crystal; space group; case; method; remark; result
monoclinic CsFeI4 (caesium tetraiodoferrate(III)); P21/c; Se replacing I (SeI) (site 4 of 4), 1 in 16; DFT-r2SCAN; not the ground state; "calculated maximum bandgap in the neighbourhood of the Fermi energy 0.716 eV; calculated HOMO-LUMO energy gap ΔEHL 0.716 eV"
PbSe2; I4/mcm; N substituting for Se, 1 in 16; vdW-DF2; -; energy of substitution 2.95 eV
trigonal Ta2NbWS8; P3m1; Cl replacing S (ClS) (site 4 of 8), 1 in 32; r2SCAN+rVV10; doubtful: the cells may differ in a second way, such as a distortion that only some of them made, so their differences needn't come from the stated change; near-Fermi-level density of states (DOS, window half-width ≈ 0.4 eV) 0.422 states/eV per atom
monoclinic NbVO5; P21/m; (010) surface, 3.7 Å film; DFT-r2SCAN; -; EA 4.82 eV
rhombohedral KRhTe2; R-3m; neutral O in an interstitial position (O_i), 28-atom cell; HISS; -; "calculated maximum bandgap in the neighbourhood of the Fermi energy 1.300 eV; calculated HOMO-LUMO energy gap ΔEHL 1.300 eV"
double perovskite Sr2CoNbO6; Fm-3m; Rb replacing Sr (RbSr), 1 in 8; DFT-HSE06; -; largest on-site spin moment 2.016 μ_B
orthorhombic Mg4La2PtPd; Amm2; (010) surface, 10.7 Å film; DFT-HSE06; -; near-Fermi-level density of states (DOS, window half-width ≈ 0.2 eV) 0.616 states/eV per atom
tetragonal IrRhCoAl3; P4mm; (110) surface, 6.2 Å film; DFT-r2SCAN; -; work function φ 4.93 eV
LaCrAs2; -; slab model of the (11-20) surface, about 8 Å thick (on the ordered crystal's own axes); DFT-r2SCAN; -; work function φ 3.63 eV
tetragonal ordered Hf0.5Zr2.5Cu5; I4/mmm; -; BLYP; doubtful: it includes the strain energy of another functional's geometry; E_mix (ref. Zr3Cu5 and Hf3Cu5, both P4/mmm) -1.641 meV per atom
AuCu2Zn; I4/mmm; In substituting for Au, 1 in 8; HSE12s; -; near-Fermi-level density of states (DOS, window half-width ≈ 0.4 eV) 0.242 states/eV per atom
hexagonal LaZnIn; P63mc; Ag replacing In (AgIn), 1 in 8; vdW-DF2; -; near-Fermi-level density of states (DOS, window half-width ≈ 0.4 eV) 0.581 states/eV per atom
Ca2Au3Zn4Sn; C222; Ni substituting for Au (8-fold site), 1 in 9; r2SCAN+rVV10; -; near-Fermi-level density of states (DOS, window half-width ≈ 0.4 eV) 0.392 states/eV per atom
monoclinic ordered In0.25Al0.75P0.25As0.75; Pm; Si replacing P (SiP) (site 2 of 2), 1 in 4; DFT-r2SCAN; -; "unit-cell parameter a 8.112 angstrom; b-axis lattice constant 4.026 angstrom; lattice constant c 11.61 angstrom; mean distance between the dopant and its 4 nearest neighbours 2.510 angstrom; relative variation of the volume per atom 0.690 %"
hexagonal Sc3ZnN2; P63/mmc; Al replacing Zn (AlZn), 1 in 8; DFT-PBEsol; -; energy of substitution -0.45 eV
orthorhombic La2Ir5Ni5; Pmmm; Pt replacing Ir (PtIr) (next to 4 Ir and 4 Ni), 1 in 10; DFT-r2SCAN; -; near-Fermi-level density of states (DOS, window half-width ≈ 0.4 eV) 0.879 states/eV per atom
hexagonal MgPd3Au3; P63/m; (0001) surface, 9.3 Å film; DFT-PBEsol; -; near-Fermi-level density of states (DOS, window half-width ≈ 0.2 eV) 0.286 states/eV per atom
cubic AgCu2; Fd-3m; -; BEEF-vdW; -; near-Fermi-level density of states (DOS, window half-width ≈ 0.4 eV) 0.285 states/eV per atom
rhombohedral Ir3Sn4; R-3m; (10-11) surface, 3.6 Å film; optPBE-vdW; -; work function φ 4.49 eV
trigonal Pt2PdF9; P321; -; PBEsol+DMFT; -; "largest paramagnetic-state d-shell local moment at long times 1.603 μ_B; instantaneous d-shell moment (maximum over sites) 1.789 μ_B"
cubic TiAuTl; F-43m; -; PET-OMat-S+D3(BJ) (machine-learned potential); -; volume per atom 21.1 Å³ per atom
hexagonal Nb (niobium metal); P63/mmc; vanadium substitutional (16-fold site), 1 in 36; DFT-r2SCAN; -; "unit-cell parameter a 5.471 angstrom; lattice constant c 8.628 angstrom; mean distance between the dopant and its 16 nearest neighbours 3.187 angstrom; relative variation of the volume per atom -0.489 %"
tetragonal TiVGe; I4/mmm; (001) surface, 6.9 Å film; PET-OMat-S (machine-learned potential); -; E_surf 1.48 J m-2
ordered Zr0.25Ti0.75Se2; -; neutral Zr antisite on the Ti site (ZrTi) in a sheet, 36-atom cell; DFT (LDA); doubtful: the k-points may have missed a band edge, or a crossing of bands; E_vac − E_VBM 5.54 eV